ScGa5N6 (scandium gallium nitride) (No. 156)
functional: HSE06
effective mass of electrons: 0.22 m₀

Cd2Zn3S4Se (Imm2)
functional: r2SCAN
effective mass of electrons: 0.16 m₀

KBa2O6At (No. 148)
functional: r2SCAN
effective mass of electrons: 0.78 m₀

RbTlO2 (rubidium thallium oxide) (No. 166), keeping the RbLaO2 lattice
functional: PBEsol
effective mass of electrons: 0.23 m₀

CsRhSe2 (cesium rhodium selenide) (No. 166)
functional: revTPSS
effective mass of electrons: 0.30 m₀

Ba6ZrSe5S3 (No. 42)
functional: PBEsol
effective mass of electrons: 0.57 m₀

ordered BeHg0.5Zn0.5S2 (No. 8)
functional: PBEsol
effective mass of electrons: 0.21 m₀

Al2ZrO5 (aluminum zirconium oxide) (No. 63)
functional: HLE16
effective mass of electrons: 3.62 m₀

LaZrBiO6 (P312)
functional: PBEsol
effective mass of electrons: 0.58 m₀

In2Al5As4P3 (No. 160)
functional: LDA
effective mass of electrons: 0.35 m₀

BiRhF6 (bismuth rhodium fluoride) (No. 148)
functional: r2SCAN
effective mass of electrons: 1.02 m₀

NaLiZrSe3 (sodium lithium zirconium selenide) (No. 12)
functional: LDA
effective mass of electrons: 0.59 m₀

calcium selenogallate (CaGa2Se4) (No. 111)
functional: r2SCAN+D3(BJ)
effective mass of electrons: 0.21 m₀

CsBa2O6At (No. 148)
functional: HSE06
effective mass of electrons: 0.70 m₀

SrSn5Te6 (strontium tin telluride) (No. 12)
functional: HSE06
effective mass of electrons: 0.13 m₀

Cd2Mg2S3Se (R3m)
functional: LDA
effective mass of electrons: 0.17 m₀

CaLaAsTe (No. 160)
functional: r2SCAN+D3(BJ)
effective mass of electrons: 0.36 m₀

scheelite-type yttrium arsenate
functional: LDA
effective mass of electrons: 0.50 m₀

CaB2GeO6 (R-3)
functional: r2SCAN
effective mass of electrons: 1.31 m₀

Rb2LiTlI4 (rubidium lithium thallium iodide) (No. 10)
functional: r2SCAN+rVV10+SOC
effective mass of electrons: 0.58 m₀

Na2ZnSnS4 (sodium zinc tin sulfide) (No. 121)
functional: r2SCAN+D3(BJ)+SOC
effective mass of electrons: 0.28 m₀

Na2KPO4 (No. 121)
functional: PBEsol
effective mass of electrons: 0.49 m₀

Mg3SnSe4 (I-42m)
functional: LDA
remark: doubtful
effective mass of electrons: 0.56 m₀

AgGaSTe (No. 24)
functional: PBEsol
effective mass of electrons: 0.08 m₀